Calculated properties

HfPd (#129) | PBEsol (remark: doubtful: the average over energy may be far from the value at the Fermi level itself, and can even change the other way) | density of states within about 0.4 eV of the Fermi level: 0.900 states/eV per atom